When the gas-phase silylation reaction Ni(CH2CHCH2)2 + Si2H6 → Ni(CH2CHCH2)(SiH3) + SiH3CH2CHCH2 is calculated with PW6B95-D3(BJ)//ωB97X-D3(BJ) (remark: not checked against measurements), the enthalpy of reaction at 298 K is 102.7 kJ mol⁻¹.

We ran HSE06 ΔSCF on r2SCAN geometries on a Zn atom (neighbours O at 1.91, 1.91, 1.97 and 2.39 Å; nearest metal Ga at 2.84 Å; 2.69 Å from the defect) at an O vacancy (charge +2; the missing O was bonded to 1 In, 1 Ga and 1 Zn; nearest metals In at 2.2 Å, Ga at 2.4 Å, Zn at 2.7 Å, Zn at 2.8 Å and In at 3.2 Å) in amorphous form of InGaZnO4 (remark: not checked against measurements; a learned potential made the glass; without the cell's charged background, about 0.2 eV higher per unit of positive charge) and found that its Zn 2p chemical shift in binding energy, referenced to the average of all Zn sites in the defect-free film is 0.79 eV.

When the reaction Si-O + HF → Si-F + H-O of one molecule with one Si-O bond in densified SiO2 glass (at the bond with the lowest transition state found) is calculated with rev-vdW-DF2 on r2SCAN+rVV10 geometries (remark: barely checked against measurements; the glass is a bond-switching model; probably about 0.2 eV too low, to judge by coupled cluster on molecules), the activation energy E_a from the lowest-energy pre-reaction state at the bond is 0.61 eV.

We ran ωB97M-V//ωB97X-D3(BJ) on the gas-phase dissociation ZrCl3(OEt)⁻ → ZrCl2(OEt)⁻ + Cl (remark: not checked against measurements) and found that its energy change on dissociation at 0 K is 5.07 eV.

When an In atom (bonded to 5 O; 2.65 Å from the defect) at interstitial H (charge +1; as a hydroxyl; nearest metals Zn at 2.3 Å, Zn at 2.4 Å, Zn at 2.5 Å, Zn at 2.6 Å and In at 2.7 Å) in amorphous In-Ga-Zn-O (In:Ga:Zn = 1:1:4) is calculated with LAK on r2SCAN geometries (remark: such values missed their lab check, which had only other elements; a learned potential made the glass), the nuclear quadrupole interaction constant C_Q(¹¹⁵In) is 301 MHz.

We ran HSE06-D3(BJ)//r2SCAN+rVV10 on the etch step (*N)2(*NH)Zr(NH2) + HF(g) → (*N)2(*NH)ZrF + NH3(g) (HF replacing NH2; Zr in place of the reacting Si atom; the site also has a dative bond to *NH) on β-Si3N4(0001) with 6.0 × 10¹⁴ NH2/cm² and 6.0 × 10¹⁴ NH/cm² (1.50 nm² cell) and found that its computed energy gap E_g of the thin slab with its surface states prior to the reaction is 4.14 eV, its vacuum-referenced highest occupied eigenvalue of the slab prior to the step is -4.87 eV, its vacuum-aligned LUMO level of the starting slab is -0.73 eV, its computed E_LUMO − E_HOMO of the reacted thin slab (surface states counted, any gas product removed) is 4.35 eV, its E_HOMO − E_vac of the slab (after the step, any gaseous product desorbed) is -5.14 eV and its lowest unoccupied orbital energy ε_LUMO of the slab relative to E_vac (post-step, any volatile product removed) is -0.79 eV.

When CH2N* → CH2* + N* on the Si-terminated C54-TiSi2(111) surface is calculated with harmonic transition-state theory on rev-vdW-DF2 (remark: this method missed its lab check on barriers), the base-10 logarithm of the forward reaction rate constant in s⁻¹ at 200 °C is 4.8, the base-10 logarithm of the forward reaction rate constant in s⁻¹ at 300 °C is 6.3, the base-10 logarithm of the forward reaction rate constant in s⁻¹ at 400 °C is 7.3 and the base-10 logarithm of the per-site reverse rate constant in s⁻¹ at 300 °C and unit coverages is -0.2.

When a dangling bond of N3≡Ga• type near the Si3N4 interface with both polar faces of GaN (0.6 Å into the GaN from interface 1, the Ga face, (0001), of GaN against Si3N4, total charge 0, reaction: Ga-H + H′2 → Ga-H′ + HH′) is calculated with r2SCAN+rVV10 + transition-state theory with a kT/h prefactor (remark: one path at one site in one model; not checked against measurements), the common logarithm of the forward rate coefficient in s⁻¹, with zero-point correction, at 125 °C is -1.1, the common logarithm of the forward rate coefficient in s⁻¹, with zero-point correction, at 400 °C is 4.9, the log10 k_r (s⁻¹, ZPE-corrected, T = 125 °C) is -1.1 and the log10 k_r (s⁻¹, ZPE-corrected, T = 400 °C) is 4.9.

When single In atom on freestanding monolayer 1H-WSe2 with an O_Se substitutional defect in the upper face is calculated with HSE06+rVV10 on r2SCAN+rVV10 geometries (remark: the same calculation in r2SCAN+rVV10 missed its lab check), the binding energy at the most stable site, relative to the free atom (positive = bound) is 1.37 eV, the saddle-point energy for passing through, measured from the free-atom limit is 4.16 eV, the most favorable site energy, adatom on the perfect sheet as reference is -0.49 eV and the energy of the penetration transition state referenced to the adatom on the pristine sheet is 5.03 eV.

We ran DFT-HSE06 on the Hf_i defect in monoclinic hafnium oxide (P21/c) (net spin 1 μB at charge +1 and 0 μB at charge 0, in a metastable form at charge +1) (remark: such values missed their lab check) and found that its relaxation energy in charge state +1, from the equilibrium geometry of charge state 0 is 0.77 eV, its Huang-Rhys parameter for charge state +1, from the relaxed geometry of charge state 0 is 28, its effective vibrational energy ħΩ of the charge +1 state along the +1/0 configuration coordinate is 20 meV, its relaxation energy in charge state 0, from the equilibrium geometry of charge state +1 is 0.71 eV, its Huang-Rhys parameter for charge state 0, from the relaxed geometry of charge state +1 is 24 and its effective vibrational energy ħΩ of the charge 0 state along the +1/0 configuration coordinate is 20 meV.

When gaseous NbOF⁻ (quartet, anion of: fluorooxoniobium) is calculated with ωB97X-D3(BJ) (remark: a ground state's spin is unsure), the Nb–O distance is 1.738 Å, the Nb–F distance is 1.996 Å and the F–Nb–O angle is 134 °.

We ran scalar-relativistic ωB97M-V on a pair of neutral Ag and Pt atoms in vacuum (lowest electronic state found, relative to the separate atoms) (remark: not checked against measurements; lacks spin-orbit coupling, which matters here) and found that its interaction energy ΔE_int at 1.1 Å is 178.8 eV, its interaction energy ΔE_int at 1.2 Å is 115.6 eV, its interaction energy ΔE_int at 1.3 Å is 74.61 eV, its interaction energy ΔE_int at 1.4 Å is 47.88 eV, its interaction energy ΔE_int at 1.5 Å is 30.50 eV and its interaction energy ΔE_int at 1.6 Å is 19.07 eV.